Simulation summary

WSi2 on diamond(001) by r2SCAN meta-GGA -> interface energy 4.41 J/m²
P63/mmc Tm(10-10) on Pnma GeS(100) by r2SCAN+rVV10 -> shortest distance across 2.65 Å, interface dipole -0.22 eV
Sc2Se3(001) deposited on Sr2GeSe4(100) by r2SCAN+rVV10 -> work of separation 0.62 J/m², shortest distance across 2.79 Å, interface dipole 1.53 eV
In_(Ge,Si) at the C49-TiSi2(010)/Si0.5Ge0.5(001) interface, 1.62×10¹⁴ atoms/cm² by HSE06 hybrid DFT (remark: a nearly equal site gives another shift; an idealized interface; the same calculation in r2SCAN failed its lab check) -> segregation energy (from the interior of Si0.5Ge0.5) -1.09 eV, segregation energy (from the interior of C49-TiSi2) -1.38 eV, partition energy (inside C49-TiSi2 less inside Si0.5Ge0.5) 0.30 eV, shift of the electron barrier (doped less clean) 0.27 eV
Os(0001)–Mo2C(101) interface by r2SCAN+rVV10 -> spacing 1.88 Å
Sn3Be on amorphous SiO2 by r2SCAN meta-GGA (remark: a learned potential made the glass) -> effective work function 3.978 eV, work function of the parted electrode 4.211 eV, unrelaxed work of separation 0.060 J/m²
crystalline Tc on amorphous HfO2 with 4.5 O/nm² between them by r2SCAN meta-GGA (remark: a learned potential made the glass) -> work function of the parted electrode 5.482 eV, unrelaxed work of separation 2.668 J/m²
AgInSe2(101)/AgGaTe2(101) interface, fit 2 by r2SCAN+rVV10 with HSE06 band edges (remark: not checked against measurements) -> valence offset (film less substrate) -0.56 eV, conduction offset (film less substrate) -0.74 eV
crystalline Ti3HfN4 on amorphous HfO2, interfacial oxygen 2 nm⁻² by r2SCAN meta-GGA (remark: a learned potential made the glass; this method failed its lab check) -> effective work function 4.168 eV
SrBi2O4(100) deposited on B6P(10-11) by r2SCAN+rVV10 -> work of separation 1.12 J/m², shortest distance across 1.41 Å, interface dipole -2.98 eV
NiAl(110)/monoclinic Ga2O3(100) interface by r2SCAN+rVV10 with HSE06 band edges (remark: this method failed a lab check: a barrier's change between two metals on one substrate) -> electron barrier 0.09 eV, hole barrier 4.08 eV
Nb6C5 on O-terminated diamond(001) by r2SCAN with HSE06 band edges (remark: this method failed its lab check) -> electron barrier 3.63 eV, hole barrier 1.67 eV
CuAlSe2(110)/Ge(110) interface by r2SCAN+rVV10 with HSE06 band edges (remark: not checked against measurements) -> valence offset (film less substrate) -1.34 eV, conduction offset (film less substrate) 0.29 eV
Pbcn W2C(010) on Pm-3m ScAl3(110) by r2SCAN+rVV10 -> work of separation 3.84 J/m², shortest distance across 1.93 Å, contact potential 1.10 eV
Pb on Cd2SeTe(001) by r2SCAN with HSE06 band edges (remark: this method failed a lab check: a barrier's change between two contacts on one III–V crystal; this method failed a lab check: a barrier's change between two nitrides or other such compounds on Si or Ge) -> electron barrier -0.05 eV, hole barrier 1.15 eV
Fm-3m CrN(100) on I-42d CdSnP2(100) by r2SCAN+rVV10 -> work of separation 0.70 J/m², shortest distance across 2.36 Å, interface dipole -0.52 eV